Calculated properties

* NdOBr [Cmme, #67], +1.5% [100] uniaxial strain, lateral dimensions fixed: MACE-MPA-0 (machine-learned potential) energy relative to the unstrained cell 2.050 meV/atom, uniaxial stress, positive in tension 2.083 GPa
* GeO2 [Pccn, #56], (001) in-plane biaxial strain of +3%: r2SCAN energy relative to the unstrained cell 11.56 meV/atom, mean in-plane stress, positive in tension 4.340 GPa
* YSc4N5 [R-3m, #166], under biaxial strain of +1.6% in the (10-10) plane, other dimensions fixed: PBEsol energy relative to the unstrained cell 8.695 meV/atom, mean in-plane stress, positive in tension 7.529 GPa
* ThCr2Si2-type LaPd2As2, (001) in-plane biaxial strain of +1%: PET-OMAD-S (machine-learned potential) energy relative to the unstrained cell 1.848 meV/atom, mean in-plane stress, positive in tension 1.680 GPa
* Ta2O5 [Cmmm], -3.6% biaxial strain in the (001) plane: LDA energy relative to the unstrained cell 78.14 meV/atom, mean in-plane stress, positive in tension -28.53 GPa
* ordered Ta0.75Nb0.25As0.75P0.25 [C2, #5], (001) in-plane biaxial strain of +0.8%: PBE energy relative to the unstrained cell 2.652 meV/atom, mean in-plane stress, positive in tension 3.149 GPa
* ordered TiGa0.25Al0.75 [Pmmm, #47], (010) in-plane biaxial strain of +1.5%: MACE-MPA-0 (machine-learned potential) energy relative to the unstrained cell 5.443 meV/atom, mean in-plane stress, positive in tension 3.579 GPa
* ordered Ga0.5Al0.5P0.5Sb0.5 [R3m, #160], under biaxial strain of +3% in the (10-10) plane, other dimensions fixed: PBEsol energy relative to the unstrained cell 20.58 meV/atom, mean in-plane stress, positive in tension 4.230 GPa
* CoNi2Si6 [Immm], +1.5% biaxial strain in the (001) plane, other dimensions held: PBEsol (remark: doubtful) energy relative to the unstrained cell 6.624 meV/atom
* WFeCo2P2 [Pmc21], -4.5% biaxial strain in the (001) plane, other dimensions held: MACE-MPA-0 (machine-learned potential) energy relative to the unstrained cell 93.13 meV/atom, mean in-plane stress, positive in tension -34.78 GPa
* Zr2AlN [P63/mmc], +2.4% biaxial strain in the (0001) plane, other dimensions held: PET-MAD-S 1.6 (machine-learned potential) energy relative to the unstrained cell 18.32 meV/atom, mean in-plane stress, positive in tension 7.034 GPa
* HfZrC2 [P4/mmm], +0.5% uniaxial strain along [001]: SevenNet-0 (machine-learned potential) energy relative to the unstrained cell 0.483 meV/atom, uniaxial stress, positive in tension 2.380 GPa